We ran MACE-MPA-0 (machine-learned potential) on TiIr4Al intermetallic in F-43m, cubic and found that its longitudinal sound speed in the polycrystalline material is 4.627 km/s, its isotropic aggregate V_S is 2.012 km/s and its Debye temperature Θ_D from the average sound velocity is 268.4 K.

When Li7VO6 in R3 is calculated with PBEsol (remark: without LO-TO splitting), the ω_max(Γ) is 700 cm^-1.